Computed values

low-density a-InGaZnO4 model with ρ = 5.53 g·cm⁻³, O atom (bonded to 3 In and 1 Zn; 3.06 Å from the defect) at an O vacancy holding one H (charge -1; as H on metal; the missing O was bonded to 1 In, 1 Ga and 1 Zn; nearest metals Zn at 1.8 Å, In at 2.4 Å, Ga at 2.8 Å, In at 2.9 Å and Zn at 3.0 Å); LAK on r2SCAN geometries (remark: such values missed their lab check; a learned potential made the glass; metals trap two of the electrons, and in HSE06 such forms are almost never as stable as charge +1; includes a lasting rearrangement of the glass); ¹⁷O quadrupolar coupling constant C_Q -1.28 MHz